First-principles data

crystal & space group & system & functional & remark & result \\
\hline
Y3BiMo4N12 & C2 & - & HSE06 hybrid DFT & - & median of the energy distribution of optical transitions 5.503 eV \\
Ga$_3$FeMg$_2$ & P6$_3$/mmc, hexagonal & (10$\bar{1}$0) slab, 4.5 Å thick & HSE03 & doubtful & vacuum work function 3.99 eV \\
NiPdGe & P-62m & - & optB86b-vdW & - & mean density of states in a window of roughly ±0.4 eV centred on E$_F$ 0.447 states/eV per atom \\
NbZrTe$_4$ & P$\bar{3}$m1, trigonal & neutral interstitial H, vs. pure elements, 24 atoms/cell & TM & doubtful: it includes the strain energy of another functional's geometry & E$_{form}$ -0.03 eV \\
NiIrSr$_2$ & R3m, rhombohedral & neutral vacant Sr site (site 2 of 2), vs. pure elements, 28 atoms/cell & r²SCAN+rVV10 & doubtful: it includes the strain energy of another functional's geometry & E$_{form}$ 2.96 eV \\
MgZnSe2 & Pmc21 & P substituting for Se (site 2 of 2), 1 in 16 & DD-RSH-CAM & - & computed largest gap near E$_F$ 1.760 eV; computed energy separation between the highest filled and lowest empty states 1.661 eV; M$_{tot}$ per cell 1 μ_B; largest single-site spin moment (m$_{max}$) 0.315 μ_B \\
V$_2$Mg$_2$O$_7$ & C2/m, monoclinic & (110) slab, 15.1 Å thick & r²SCAN+D3(BJ) & - & E$_{vac}$ − E$_{CBM}$ 4.76 eV \\
TiCr$_4$Se$_8$ & P$\bar{3}$m1, trigonal & Te replacing Se (4-fold site), substitution level 1/16 & GGA-PBEsol & - & substitution energy E$_{sub}$ 0.64 eV \\
SnW$_4$V & Amm2, orthorhombic & - & DFT-LDA & doubtful: it includes the strain energy of another functional's geometry & ΔE$_f$ 0.29 eV per atom \\
Ni$_6$CoRuSi$_8$ & Pm, monoclinic & Al replacing Si (site 7 of 8), substitution level 1/16 & r2SCAN meta-GGA & - & substitution energy E$_{sub}$ 0.07 eV \\
C15 Co$_2$Nb & Fd$\bar{3}$m, cubic & Rh replacing Co, substitution level 1/16 & GGA-PBEsol & - & substitution energy E$_{sub}$ 0.01 eV \\
Ag3AsSe4 & Pmn21 & (100) surface, 15.9 Å film & revTPSS & - & E$_{vac}$ − E$_{CBM}$ 4.42 eV \\